Task: estimate the Meep, on r2SCAN result for La3HfO in Pm-3m.
Answer: WGP extinction ratio at λ = 193 nm 7.7 dB and wire grid polariser transmission at 193 nm 20 %

Task: estimate the Meep, on r2SCAN result for tetragonal HfSc3O in P4/mmm, #123.
Answer: WGP extinction ratio at λ = 193 nm 11.1 dB and wire grid polariser transmission at 193 nm 23 %

Task: estimate the Meep, on r2SCAN result for monoclinic Sn3NiY3 in C2/m, #12.
Answer: WGP extinction ratio at λ = 193 nm 17.2 dB and wire grid polariser transmission at 193 nm 31 %

Task: estimate the Meep, on PBEsol result for tetragonal Au7Cu3 in P4/mmm, #123 (gap: HSE06, wavelength: 193, period: 100, width: 30, height: 150).
Answer: WGP extinction ratio at λ = 193 nm 20.1 dB and wire grid polariser transmission at 193 nm 27 %

Task: estimate the Meep, on r2SCAN with the gap of HSE06 result for orthorhombic Cd2MgTe3 in Cmc2_1, #36.
Answer: WGP extinction ratio at λ = 193 nm 22.5 dB and wire grid polariser transmission at 193 nm 31 %